We ran r2SCAN on hexagonal tungsten bronze-type aluminium fluoride and found that its clamped-ion permittivity ε∞ computed with the r2SCAN functional is 1.80.